Calculated properties

Q: What does r2SCAN+rVV10 give for monoclinic (P21/c) HfO2 with La on 6.25% of the cation sites and Nb on 6.25% of the cation sites (clamped to the polar phase's (001) plane at 0% biaxial strain, in its own lowest orientation, one quasi-random Hf28La2Nb2O64 cell) (remark: not checked against measurements)?
A: The calculated energy band gap (counting any defect levels) is 3.47 eV.

Task: estimate the HSE06 on r2SCAN+rVV10 geometries result for GaN constrained to the flat-layered hexagonal structure with Sc (16.7% of total cations) progressively filling consecutive cation layers stacked along [0001] (stress-free, Ga40Sc8N48 cell) (remark: this method missed its lab check).
Answer: calculated energy band gap (counting any defect levels) 2.50 eV

Q: What does HSE06 on r2SCAN+rVV10 geometries give for the α-PbO2-type polymorph of TiO2 with 2 substitutional Ge (Ti site) per 8 TiO2 units (one quasi-random cell, stress-free, space group Pc) (remark: not checked against measurements; the α-PbO2-type cell's phonons weren't tested)?
A: The calculated energy band gap is 3.98 eV.

Task: estimate the HSE06 on r2SCAN+rVV10 geometries result for α-PbO2-type TiO2 with 2 Dy for Ti and 1 O vacancy in 16 formula units (lowest arrangement found, stress-free, space group P1) (remark: not checked against measurements; the α-PbO2-type cell is partly reconstructed; the α-PbO2-type cell's phonons weren't tested; 4f levels left out).
Answer: calculated energy band gap 4.22 eV

Task: estimate the LDA result for wurtzite AlN with Ca on 8.33% of the cation sites and Zr on 8.33% of the cation sites ((0001) film at +2% biaxial strain, one quasi-random Al40Ca4Zr4N48 cell) (remark: the same calculation in HSE06 missed its lab check).
Answer: calculated energy band gap (counting any defect levels) 2.21 eV

Task: estimate the HSE06 on r2SCAN+rVV10 geometries result for polar orthorhombic (Pca21) HfO2 with Ca on 3.12% of the cation sites and compensating vacancies on 1.56% of the O sites ((111) film at -3% biaxial strain, one quasi-random Hf31CaO63 cell, uniform polarization reversal through the tetragonal structure) (remark: the tetragonal structure is no minimum here, so the path may pass by others).
Answer: calculated energy band gap (at the transition state) 5.34 eV

Q: What does HSE06 on r2SCAN+rVV10 geometries give for tetragonal (P42/nmc) HfO2 with La on 3.12% of the cation sites and Ta on 3.12% of the cation sites (stress-free, one quasi-random Hf30LaTaO64 cell) (remark: not checked against measurements; the tetragonal cell is distorted, and is tetragonal only on average)?
A: The calculated energy band gap (counting any defect levels) is 5.61 eV.

Q: What does LDA give for (Zn, Zr)-codoped w-AlN with Zn on 8.33% and Zr on 8.33% of cation sites ((0001) film at 0% biaxial strain, one quasi-random Al40Zn4Zr4N48 cell) (remark: the same calculation in HSE06 missed its lab check)?
A: The calculated energy band gap (counting any defect levels) is 2.32 eV.

Task: estimate the HSE06 on r2SCAN+rVV10 geometries result for (Ca, Zr)-codoped w-AlN with Ca on 8.33% and Zr on 8.33% of cation sites (stress-free, one quasi-random Al40Ca4Zr4N48 cell, lowest unconstrained path found for polarization reversal in 48 formula units).
Answer: calculated energy band gap (at the transition state) 3.59 eV

Q: What does HSE06 on r2SCAN+rVV10 geometries give for tetragonal (P42/nmc) HfO2 with Ce on 12.5% of the cation sites, the dopants occupying adjacent cation planes in turn, normal to the c axis of the polar phase (stress-free, Hf28Ce4O64 cell) (remark: not checked against measurements; the tetragonal cell is distorted, and is tetragonal only on average)?
A: The calculated energy band gap (counting any defect levels) is 3.78 eV.

Task: estimate the optB86b-vdW result for a parallel bilayer of MoSe2 on WSe2 in AbA CaC stacking (sites lettered from the bottom, anions in capitals, strained to a common lattice) (remark: not checked against measurements).
Answer: calculated energy band gap 1.24 eV

Task: estimate the HSE06 on r2SCAN+rVV10 geometries result for Y-substituted GaN in the layered hexagonal phase, kept flat, with Y at 8.33% cation-site occupancy (clamped to the wurtzite phase's (0001) plane at -1% biaxial strain, one quasi-random Ga44Y4N48 cell) (remark: this method missed its lab check).
Answer: calculated energy band gap (counting any defect levels) 3.18 eV

Q: What does rev-vdW-DF2 give for an AbC-AbC-stacked parallel ZrSe2 bilayer (sites lettered from the bottom, anions in capitals) (remark: not checked against measurements)?
A: The calculated energy band gap is 0.32 eV.

Q: What does r2SCAN give for monoclinic (P21/c) Hf0.5Zr0.5O2 with Lu on 6.25% of the cation sites and compensating vacancies on 1.56% of the O sites (clamped to the polar phase's (111) plane at 0% biaxial strain, in its own lowest orientation, one quasi-random Hf15Zr15Lu2O63 cell) (remark: not checked against measurements; the monoclinic phase is strongly distorted)?
A: The calculated energy band gap (counting any defect levels) is 4.18 eV.

Q: What does HSE06 on r2SCAN+rVV10 geometries give for the rutile modification of TiO2 ((001) film at -2% biaxial strain, space group P42/mnm) (remark: not checked against measurements)?
A: The calculated energy band gap is 3.45 eV.

Q: What does HSE06 on r2SCAN+rVV10 geometries give for Mg-doped, O-deficient tetragonal ZrO2 (P42/nmc) with Mg on 3.12% of cation sites and compensating vacancies on 1.56% of O sites (stress-free, one quasi-random Zr31MgO63 cell) (remark: not checked against measurements)?
A: The calculated energy band gap (counting any defect levels) is 5.62 eV.

Q: What does HSE06 on r2SCAN+rVV10 geometries give for V:Hf0.5Zr0.5O2, tetragonal P42/nmc, 12.5% cation-site substitution with 3.12% cation-site vacancies as charge compensation (stress-free, one quasi-random Zr14Hf13V4O64 cell) (remark: not checked against measurements; the tetragonal cell is distorted, and is tetragonal only on average)?
A: The calculated energy band gap (counting any defect levels) is 3.53 eV.

Q: What does r2SCAN+rVV10 give for wurtzite ZnO with Ca on 8.33% of the cation sites ((0001) film at 0% biaxial strain, one quasi-random Zn44Ca4O48 cell) (remark: the same calculation in HSE06 missed its lab check)?
A: The calculated energy band gap (counting any defect levels) is 1.45 eV.

Q: What does LDA give for zinc blende GaN with In on 33.3% of the cation sites (stress-free, one quasi-random Ga32In16N48 cell) (remark: the same calculation in HSE06 missed its lab check)?
A: The calculated energy band gap (counting any defect levels) is 0.92 eV.

Q: What does HSE06 on r2SCAN+rVV10 geometries give for (Zn, Zr)-codoped w-AlN with Zn on 16.7% and Zr on 16.7% of cation sites ((0001) film at -3% biaxial strain, one quasi-random Al32Zn8Zr8N48 cell) (remark: this method missed its lab check)?
A: The calculated energy band gap (counting any defect levels) is 2.81 eV.

Task: estimate the HSE06 on r2SCAN+rVV10 geometries result for a (110) superlattice of rutile TiO2 and SnO2 (3 and 1 cation planes in turn, stress-free, space group P1) (remark: not checked against measurements; the rutile cell can't hold a distortion that may lower it).
Answer: calculated energy band gap 3.63 eV

Task: estimate the HSE06 result for ZrO2:Co (Pca2₁, 6.25% cation-site substitution, 3.12% of O sites vacant for charge balance) (stress-free, one quasi-random Zr30Co2O62 cell) (remark: not checked against measurements).
Answer: calculated energy band gap (counting any defect levels) 4.32 eV

Task: estimate the HSE06 on r2SCAN+rVV10 geometries result for (Ca, Nb)-codoped w-GaN with Ca on 4.17% and Nb on 2.08% of cation sites (stress-free, one quasi-random Ga45Ca2NbN48 cell, lowest unconstrained path found for polarization reversal in 48 formula units).
Answer: calculated energy band gap (at the transition state) 2.92 eV

Q: What does HSE06 on r2SCAN+rVV10 geometries give for Mo-substituted orthorhombic Pca2_1 ZrO2 (Mo on 6.25% of cation sites) compensated by vacancies on 3.12% of cation sites (stress-free, one quasi-random Zr29Mo2O64 cell, uniform polarization reversal with the polar and spacer layers swapping roles) (remark: the band's highest image may be no saddle; another path to the same state is lower)?
A: The calculated energy band gap (at the transition state) is 3.44 eV.